Calculated properties

Within r²SCAN ΔSCF on r²SCAN+rVV10 geometries, a surface O atom (bonded to N of the adsorbate; 2.7 Å above the adsorbate-free surface's top heavy atom) beside reacted NF3 (split into NO (with O from the slab, on La and O) and 3 × F (on La)) on unfunctionalized (0001) face of hexagonal La2O3 (surface coverage 0.83 nm⁻²) (remark: its lab check passed, but had no case like this; the substrate's O line converged slowly; other products may be lower) is found to have an initial-state part of the O 1s shift (relative to the substrate's own line) of 3.50 eV.